Computed values

| formula | system | functional | remark | ΔΔE_TS (covered − clean, each vs. gas phase) [eV] |
|---|---|---|---|---|
| reaction Ru(C2H5)Cp(CO)2* → Ru(cyclo[CCHCHCHCH])(C2H5)(CO)2* + H* on Ru(10-15) precovered with 11.8 H per nm² | simulation cell of 1.69 nm² in the surface plane | rev-vdW-DF2 | this method missed its lab check on clean surfaces' barriers; only an estimate, as no saddle converged; it binds differently on the clean surface | 1.69 |